{"formula": "FeMn₃N₄Ti", "sg": "Cmm2, orthorhombic", "xc": "DFT-r2SCAN", "remark": "the magnetic order is undecided", "largest atomic magnetic moment [Bohr magnetons]": 3.32, "saturation magnetic polarisation Js [T]": 0.00}
{"formula": "AsTe", "sg": "P2₁/c, monoclinic", "xc": "r2SCAN+rVV10", "calculated direct gap Eg^dir [eV]": 1.05}